Calculated properties

Crystal & Space group & System & Method & Remark & Substitution energy [eV] \\
\hline
SiGe & C2 & Sn replacing Ge (Sn_Ge) (site 2 of 3), substitution level 1/15 & MACE-MPA-0 (machine-learned potential) & - & 0.40 \\
Au₄Cu₄Ge & I4/mmm & Cd replacing Au (Cd_Au), substitution level 1/12 & optB88-vdW & doubtful: it includes the strain energy of another functional's geometry & 0.04 \\
D022 NbAl₃ & - & Sn replacing Al (Sn_Al) (site 2 of 2), substitution level 1/27 & HSE & doubtful: it includes the strain energy of another functional's geometry & 1.12 \\
MgVO₃ & Cmcm & Ge replacing Mg (Ge_Mg), substitution level 1/8 & r2SCAN+D3(BJ)-ATM & doubtful: it includes the strain energy of another functional's geometry & 4.87 \\
NbNi2Al & P63/mmc & Ga substituting for Al, 1 in 8 & OFR2 & doubtful: it includes the strain energy of another functional's geometry & 0.25 \\
ZrTaSe₄ & P3̄m1 & S replacing Se (S_Se) (next to 3 Ta), substitution level 1/16 & r2SCAN+SOC & doubtful: it includes the strain energy of another functional's geometry & -0.32 \\
LaIr2SnGe & P4/nmm & Al substituting for Ge, 1 in 8 & GAM & - & 0.28 \\
Pd2Sn & Pnma & In substituting for Sn, 1 in 8 & HSE & - & -0.08 \\
serrabrancaite (H₂MnPO₅) & - & N replacing O (N_O) (next to 1 P), substitution level 1/20 & r2SCAN+rVV10 & not the ground state; doubtful: it includes the strain energy of another functional's geometry & 4.56 \\
UCuAs₂ & P4/nmm & Ag replacing Cu (Ag_Cu), substitution level 1/8 & DFT-LDA & doubtful: it includes the strain energy of another functional's geometry & 0.55 \\
fluorite-type NiSi₂ & - & Bi replacing Ni (Bi_Ni), substitution level 1/16 & r2SCAN+rVV10 & doubtful & 6.96 \\
Cs₂ZnSnTe₄ & I4̄2m & Ga replacing Sn (Ga_Sn), substitution level 1/4 & DFT-LDA & doubtful: it includes the strain energy of another functional's geometry & 0.26 \\
BaAu₁₂ & C2/m & In replacing Au (In_Au) (site 2 of 3), substitution level 1/24 & r²SCAN & - & -0.44 \\
Hf4NbS10 & C2/m & P substituting for S (site 3 of 5), 1 in 30 & SevenNet-0 (machine-learned potential) & doubtful: it includes the strain energy of another functional's geometry & 1.43 \\
Ti₃Mo₂Ni & P4/mmm & Ta replacing Mo (Ta_Mo), substitution level 1/8 & GGA-PBEsol & - & 0.42 \\
Co₄InSe₈ & I4̄m2 & P replacing Se (P_Se) (3-fold site), substitution level 1/16 & PET-OMAD-S (machine-learned potential) & - & 0.48 \\
GaB₂P₃ & Cm & Sn replacing P (Sn_P) (site 2 of 6), substitution level 1/12 & AM05 & doubtful: it includes the strain energy of another functional's geometry & 2.23 \\
CuAl₂O₄ & I4₁/amd & Se replacing Cu (Se_Cu), substitution level 1/4 & SCAN+rVV10 & doubtful: it includes the strain energy of another functional's geometry & 2.52 \\
Ti4AuZnC2 & P-6m2 & Si substituting for C, 1 in 8 & MACE-MPA-0 (machine-learned potential) & - & 3.10 \\
TaAs & I41md & Ti substituting for Ta, 1 in 18 & HSE & doubtful & -0.68 \\
Ta2Te3 & - & S substituting for Te (site 2 of 3) in a sheet, 1 in 18 & HSE & - & -0.95 \\
Au₈Al₃ & R3̄c & Ge replacing Al (Ge_Al) (site 3 of 3), substitution level 1/12 & r²SCAN & - & 1.67 \\
Cd3Zn3Se2Te4 & P3m1 & Hg substituting for Cd (site 1 of 3), 1 in 12 & HSE & - & 0.72 \\
Ba₂ZnSi₃ & Fmmm & Cu replacing Zn (Cu_Zn), substitution level 1/4 & r2SCAN-L & doubtful: it includes the strain energy of another functional's geometry & -0.10 \\